{"compound": "titanium monosilicide", "space_group": "Pnma, orthorhombic", "system": "Cd impurity, rich limits set by the pure elements or spontaneous vacancies, ignoring other compounds", "method": "PBEsol on r2SCAN geometries", "remark": "not checked against measurements", "equilibrium activation energy for diffusion by the interstitial mechanism, relative to its most stable site (Ti-rich limit) [eV]": 6.92, "equilibrium activation energy for diffusion by the interstitial mechanism, relative to its most stable site (Si-rich limit) [eV]": 5.81}
{"compound": "zirconium disilicide", "space_group": "Cmcm, orthorhombic", "system": "Sb impurity, rich limits set by the pure elements or spontaneous vacancies, ignoring other compounds", "method": "optB86b-vdW on r2SCAN geometries", "remark": "not checked against measurements", "equilibrium activation energy for diffusion by the interstitial mechanism, relative to its most stable site (Zr-rich limit) [eV]": 6.48, "equilibrium activation energy for diffusion by the interstitial mechanism, relative to its most stable site (Si-rich limit) [eV]": 5.48}